Calculated properties

Q: What does r2SCAN meta-GGA give for NiCu (I41/amd) (on the lattice of AuCu)?
A: The bare c-axis plasma frequency ω_p,c is 5.615 eV, the ⟨ρλ⟩ (orientational average) is 10.34 10⁻¹⁶ Ω m², the product of resistivity and electron mean free path in the ab plane is 9.214 10⁻¹⁶ Ω m² and the ρ_0λ along c is 13.69 10⁻¹⁶ Ω m².